Simulation summary

With HISS, we obtain for the (10$\bar{1}$0) Tl$_{2}$MnGeCl$_{6}$ surface [R$\bar{3}$, no. 148] (8.3 Å thick film) (remark: not the ground state) a CBM depth below vacuum of 2.5 eV.

With rVV10, we obtain for Br substituting for S in Ni5GeS2 [I4/mmm] (1 in 8) (remark: doubtful) a net magnetic moment of the simulation cell (spin only) of 0.181 Bohr magnetons.

With PBEsol, we obtain for ZrMoN2 [Pnma] (remark: without LO-TO splitting) a highest optical phonon frequency at Γ of 678 cm-1.

Calculations on W substituting for Zr in MgSc2Zr [P4/mmm] (1 in 8) with sX-LDA yield a D(E) averaged from about 0.4 eV below to about 0.4 eV above E$_{F}$ of 0.901 states/eV per atom.

Calculations on the (110) TiTa$_{4}$Mo$_{5}$ surface [P4/mmm, no. 123] (9.0 Å thick film) with PBEsol yield a workfunction of 4.7 eV.

Calculations on the (001) Rh$_{2}$Zn surface [I4/mmm, no. 139] (16.4 Å thick film) with r²SCAN yield a D(E) averaged from about 0.2 eV below to about 0.2 eV above E$_{F}$ of 1.498 states/eV per atom.

Calculations on the (110) surface of CaHe2ZrF6 [Fm-3m] (9.0 Å film) with HSE06 yield an E$_{surf}$ of 0.6 J/m^2.

With MACE-MPA-0 (machine-learned potential), we obtain for the (100) Ni$_{5}$Al$_{3}$ surface [Pbam, no. 55] (9.9 Å thick film) an E$_{surf}$ of 2.3 J/m^2.

Calculations on the (11$\bar{2}$0) ZnAlSbTe surface [R3m, no. 160] (4.3 Å thick film) with LAK yield a VBM depth below vacuum of 5.4 eV.

Calculations on the (100) LiEuO$_{2}$ surface [Pnma, no. 62] (11.3 Å thick film) with HSE06 yield a net magnetic moment μ of 1.5 μ_B/atom.

Calculations on a film, in (010) orientation, of ordered Mg$_{0.5}$Hg$_{0.5}$S (~9 Å thick, indexed on the ordered crystal's axes, outermost Hg replaced by Zn) with vdW-DF3-opt1 yield a VBM depth below vacuum of 6.2 eV.

Calculations on the (010) Ta$_{3}$Pd surface [Cmmm, no. 65] (11.0 Å thick film) with r²SCAN yield an average nearest-neighbour interatomic distance of 2.769 Å, a z$_{max}$ − z$_{min}$ of the slab's atomic positions of 8.925 Å and a shortest interatomic distance d$_{min}$ of 2.744 Å.

Calculations on neutral antisite Al on the Ga sublattice (site 1 of 2) in InGa$_{2}$Al$_{5}$P$_{8}$ [Pm, no. 6] (32-atom simulation cell, with respect to the elemental phases) with PBEsol yield an E$_{form}$ of -0.4 eV.

With PBEsol+D3(BJ), we obtain for the (001) BeP$_{2}$ surface [P2$_{1}$/c, no. 14] (3.4 Å thick film) a CBM depth below vacuum of 4.5 eV.

Calculations on Y3Cu4Zn2 [C2/m] with PBEsol (remark: without LO-TO splitting) yield a highest optical phonon frequency at Γ of 209 cm-1.

Calculations on the (11$\bar{2}$0) LaYCu$_{2}$Si$_{2}$ surface [P$\bar{3}$m1, no. 164] (4.1 Å thick film) with HSE06 (remark: doubtful: the cells may differ in a second way, such as a distortion that only some of them made, so their differences needn't come from the stated change) yield a workfunction of 2.9 eV.

Calculations on HfSe$_{4}$ [P4/mcc, no. 124] with PBEsol yield a D(E) averaged from about 0.4 eV below to about 0.4 eV above E$_{F}$ of 0.182 states/eV per atom, a modulus of rigidity (Hill average) of 33.77 GPa, a Hill-averaged Young's modulus of 77.93 GPa, an elastic constant C$_{11}$ of 101.8 GPa, an elastic constant C$_{12}$ of 18.16 GPa and an elastic constant C$_{13}$ of -0.80 GPa.

With HSE06, we obtain for TiS$_{2}$ [I4$_{1}$/amd, no. 141] a calculated widest DOS gap near the Fermi level E$_{F}$ of 0.215 eV and a calculated energy gap between occupied and unoccupied states of 0.215 eV. Experiment gives TiS2 (P-3m1) a band gap of 0.2 eV (approximate, degenerate semiconductor).

Calculations on a neutral Pd interstitial in LaPd8Cu4 [C2/m] (26-atom cell) with r²SCAN+SOC yield a D(E) averaged from about 0.4 eV below to about 0.4 eV above E$_{F}$ of 0.599 states/eV per atom.

With LDA, we obtain for Fe$_{2}$CoSnN [P4/mmm, no. 123] a D(E) averaged from about 0.4 eV below to about 0.4 eV above E$_{F}$ of 1.009 states/eV per atom, a spin polarization ratio near the Fermi energy of -11.16 % and a maximum local spin moment of 1.316 Bohr magnetons.

Calculations on As incorporated on the Sb sublattice (4-fold site) in Sr$_{2}$Ag$_{4}$BiSb$_{3}$ [C222, no. 21] (on 1 of 9 sublattice sites) with r²SCAN yield a lattice constant a of 6.606 Å, a b of 6.628 Å, a lattice constant c of 12.05 Å, an average distance from the dopant site to its 4 nearest neighbors of 2.777 Å and a ΔV/V (per-atom volumes) of -1.313 %.

Calculations on a two-dimensional crystal of 2H-MoSSe (1 layer thick) with SCAN yield an electron band mass of 0.47 m0.

Calculations on the (110) RuPtNi$_{3}$Al$_{5}$ surface [P4mm, no. 99] (8.4 Å thick film) with PBEsol yield an E$_{surf}$ of 1.8 J/m^2.

Calculations on a film, in (110) orientation, of Ca$_{3}$SnSe$_{4}$ (roughly 12 Å in thickness, a {100} face of the cubic parent, outermost calcium substituted with cadmium) with r²SCAN (remark: doubtful: the gap is so narrow that the bands may be crossed or inverted) yield a calculated smallest valence-to-conduction band gap at the same k-point of 0.495 eV.